{"formula": "Sc5Fe", "sg": "C2/m", "case": "(100) surface, 10.2 Å film", "xc": "PET-OMat-S (machine-learned potential)", "surface energy σ [J m⁻²]": 0.8}
{"formula": "Pd₄Ag", "sg": "Immm", "xc": "r2SCAN", "theoretical band gap Eg [eV]": 0.0}
{"formula": "boron monoselenide (BSe)", "sg": "R3m", "xc": "r2SCAN+D3(BJ)", "electron band mass [m0]": 0.36}
{"formula": "β-CoGa", "case": "Pd_Co, 1 in 16", "xc": "vdW-DF-cx", "remark": "doubtful: it includes the strain energy of another functional's geometry", "energy of substitution [eV]": 0.1}